Calculated properties

[HSE06] Rb2NiCl6 (Fm-3m): calculated minimum vertical gap between the valence and conduction bands = 1.69 eV
[r2SCAN] Na3Cd2IrO6 (C2/m): density ρ = 6.53 g cm⁻³, E_compound − E_competing phases = -71 meV/atom, E_coh = 3.84 eV per atom
[r2SCAN+rVV10] ordered CaBr0.5Cl1.5 (C2): formation energy = -2.65 eV per atom
[r2SCAN] Sb2O5 (C2/c): rigidity modulus = 89 GPa, Young modulus = 223 GPa